{"formula": "Cu (111), bare", "case": "reaction HfCp(OMe)3 → Hf(OMe)3* + C5H5* (HfCp(OMe)3 = (cyclopentadienyl)trimethoxohafnium) at a full inhibitor layer of aniline (bound by aniline → C6H6N* + ½ H2; 5.4 per nm²), less one molecule per cell,, surface cell area 1.48 nm², p = 10 Pa", "xc": "transition-state theory on optB88-vdW//r2SCAN+rVV10", "remark": "not checked against measurements; from a constrained structure, not a true saddle; the top may be a constrained point on the way into the layer; with estimated vibrations", "activation energy for reaction out of the adsorbed state from the Arrhenius equation at 250 °C [eV]": 1.97, "common logarithm of the forward reaction rate coefficient (per second, from the adsorbed state) at 250 °C": -8.1, "log10 of the back-reaction rate constant in s⁻¹ at 250 °C": 2.6, "log10(forward TOF / s⁻¹) at 250 °C, without the back reaction": -16.4}
{"formula": "TiN(111), with a full layer of O in the places of the next N, and H on one O in three", "case": "reaction Ru(PhEt)(Et-chd) → Ru(PhEt)* + Et-chd (with further changes of bonds; Ru(PhEt)(Et-chd) = (1-ethyl-1,4-cyclohexadiene)(ethylbenzene)ruthenium), 0.93 nm² cell, gas at 10 Pa", "xc": "transition-state theory on optB88-vdW//r2SCAN+rVV10", "remark": "r2SCAN+rVV10 missed its lab check on sticking probabilities; crowded by its periodic images; from a constrained structure, not a true saddle; with estimated vibrations", "activation energy for reaction out of the adsorbed state from the Arrhenius equation at 250 °C [eV]": 1.34, "common logarithm of the forward reaction rate coefficient (per second, from the adsorbed state) at 250 °C": -2.5}
{"formula": "Ru (0001), bare", "case": "reaction Ta(NtBu)(NMe2)3 → C10H26N4Ta* + H* (by C-H scission; Ta(NtBu)(NMe2)3 = (tert-butylimido)tris(dimethylamido)tantalum) at a full inhibitor layer of butanethiol (bound by BuSH → C4H9S* + ½ H2; 5.7 per nm²), less one molecule per cell,, surface cell area 1.57 nm², p = 10 Pa", "xc": "transition-state theory on r2SCAN+rVV10", "remark": "not checked against measurements; an unconfirmed saddle; with estimated vibrations", "activation energy for reaction out of the adsorbed state from the Arrhenius equation at 250 °C [eV]": 2.02, "log10 of the pre-exponential factor for the reaction from the adsorbed state in s⁻¹ at 250 °C": 8.8, "common logarithm of the forward reaction rate coefficient (per second, from the adsorbed state) at 250 °C": -10.6, "log10 of the back-reaction rate constant in s⁻¹ at 250 °C": 8.1, "lg of the reactive collision probability at the surface at 250 °C": -24.0}
{"formula": "methylated a-SiO2 representing SiOCH, with surface densities of 2.8 nm⁻² for Si-CH3 and 1.4 nm⁻² for OH", "case": "reaction O-H* + Si(NCO)4 → O-Si(NCO)3* + HNCO, surface cell area 1.45 nm², p = 10 Pa", "xc": "transition-state theory on HSE06-D3(BJ)//r2SCAN+rVV10", "remark": "r2SCAN+rVV10 missed its lab check on sticking probabilities; one patch of a glass that a learned potential made; the slab may have a lower form", "activation energy for reaction out of the adsorbed state from the Arrhenius equation at 250 °C [eV]": 1.32, "common logarithm of the forward reaction rate coefficient (per second, from the adsorbed state) at 250 °C": 0.1, "log10 of the back-reaction rate constant in s⁻¹ at 250 °C": -4.6, "lg of the reactive collision probability at the surface at 250 °C": -11.3}
{"formula": "amorphous HfO2 bearing 6.7 fluorine atoms per square nanometer", "case": "reaction [C4H9S]* + MoO2Cl2 → Cl* + [C4H9S]MoO2Cl at a full inhibitor layer of butanethiol (bound by BuSH + F* → C4H9S* + HF; 4.2 per nm²), surface cell area 1.19 nm², p = 10 Pa", "xc": "transition-state theory on HSE06-D3(BJ)//r2SCAN+rVV10", "remark": "not checked against measurements; an unconfirmed saddle; one patch of a glass that a learned potential made; the slab has a lower form; with estimated vibrations", "activation energy for reaction out of the adsorbed state from the Arrhenius equation at 400 °C [eV]": 0.31, "common logarithm of the forward reaction rate coefficient (per second, from the adsorbed state) at 400 °C": 10.9, "log10 of the back-reaction rate constant in s⁻¹ at 400 °C": 12.1, "lg of the reactive collision probability at the surface at 400 °C": -2.0}
{"formula": "W (110), bare", "case": "reaction MoF6 → MoF5* + F* at a full inhibitor layer of butanal (bound by butanal → C4H7O* + ½ H2; 4.0 per nm²), less one molecule per cell,, surface cell area 1.48 nm², p = 10 Pa", "xc": "transition-state theory on rev-vdW-DF2//r2SCAN+rVV10", "remark": "not checked against measurements; with estimated vibrations", "activation energy for reaction out of the adsorbed state from the Arrhenius equation at 400 °C [eV]": 0.07, "common logarithm of the forward reaction rate coefficient (per second, from the adsorbed state) at 400 °C": 12.7, "log10 of the back-reaction rate constant in s⁻¹ at 400 °C": 12.0, "log10(forward TOF / s⁻¹) at 400 °C, without the back reaction": 4.1}